Calculated properties

MoLa4SeS2Te8 [Cm, monoclinic] | rev-vdW-DF2 | ρ_calc 6.416 g/cm3 | mean nearest-neighbour (NN) spacing 2.890 Å | a 8.757 Å | cell length b 8.735 Å | cell parameter along the c axis 12.48 Å | cell angle beta (conventional cell) 100.1 deg